- CaCu2As2 in Cmme, Zn substituting for Cu (5-fold site), 1 in 12: r2SCAN+rVV10 electronic DOS in a window of about ±0.4 eV centered on the Fermi energy 0.258 states/eV per atom
- CrIrAl2 in Fm-3m, No. 225: TM electronic DOS in a window of about ±0.4 eV centered on the Fermi energy 0.652 states/eV per atom, spin polarization around the Fermi energy -55.27 %, maximum local spin moment 2.795 μ_B
- Ti4C2PSe in P-6m2, No. 187, boron-on-carbon substitution (B_C), 1 in 8: PBEsol electronic DOS in a window of about ±0.4 eV centered on the Fermi energy 0.454 states/eV per atom
- Zr2PtPd5 in Pbam, No. 55, neutral platinum vacancy (V_Pt), 32-atom cell: PBEsol electronic DOS in a window of about ±0.4 eV centered on the Fermi energy 0.475 states/eV per atom
- NaCd4As3 in R-3m, No. 166: r2SCAN+SOC electronic DOS in a window of about ±0.4 eV centered on the Fermi energy 0.051 states/eV per atom
- Rh3Co3Al2 in Pm, No. 6: r2SCAN (remark: doubtful: the cell isn't fully relaxed) electronic DOS in a window of about ±0.4 eV centered on the Fermi energy 0.595 states/eV per atom, spin polarization around the Fermi energy -61.04 %, maximum local spin moment 2.237 μ_B
- Zr3InC in Cmcm, Sn substituting for In, 1 in 6: PBEsol electronic DOS in a window of about ±0.4 eV centered on the Fermi energy 0.666 states/eV per atom
- Mg14GaSn in P4/mmm, No. 123: LAK electronic DOS in a window of about ±0.4 eV centered on the Fermi energy 0.374 states/eV per atom
- Co3Ni5 in Cmmm: r2SCAN electronic DOS in a window of about ±0.4 eV centered on the Fermi energy 0.932 states/eV per atom, spin polarization around the Fermi energy -71.80 %, maximum local spin moment 1.944 μ_B
- CrPt4PdP in P4/mmm, No. 123, iridium-on-platinum substitution (Ir_Pt), 1 in 16: r2SCAN electronic DOS in a window of about ±0.4 eV centered on the Fermi energy 0.631 states/eV per atom, spin polarization around the Fermi energy 65.18 %, total spin moment per cell 13.07 μ_B, maximum local spin moment 3.397 μ_B
- RuWO5 in Pmma, No. 51, neutral ruthenium-on-tungsten antisite defect (Ru_W), 28-atom cell: MGGAC electronic DOS in a window of about ±0.4 eV centered on the Fermi energy 0.327 states/eV per atom
- Pt5Cu3 in P1, No. 1, neutral platinum-on-copper antisite defect (Pt_Cu) (site 1 of 3), 24-atom cell: HSE06 electronic DOS in a window of about ±0.4 eV centered on the Fermi energy 0.619 states/eV per atom
- TiNiAl5 in P4/mmm, No. 123: HSEsol electronic DOS in a window of about ±0.4 eV centered on the Fermi energy 0.362 states/eV per atom
- TaCoAl5 in P4/mmm: r2SCAN electronic DOS in a window of about ±0.4 eV centered on the Fermi energy 0.436 states/eV per atom
- NbCr2Pd9 in P4/mmm, No. 123, neutral palladium-on-niobium antisite defect (Pd_Nb), 48-atom cell: r2SCAN electronic DOS in a window of about ±0.4 eV centered on the Fermi energy 0.965 states/eV per atom, spin polarization around the Fermi energy 37.07 %, total spin moment per cell 25.53 μ_B, maximum local spin moment 3.508 μ_B
- CaCo2SiGe in I4mm: PBEsol electronic DOS in a window of about ±0.4 eV centered on the Fermi energy 0.520 states/eV per atom, Voigt–Reuss–Hill shear modulus 77.16 GPa, aggregate Young's modulus Y (VRH) 189.5 GPa, C11 219.1 GPa, C12 78.29 GPa, C13 70.93 GPa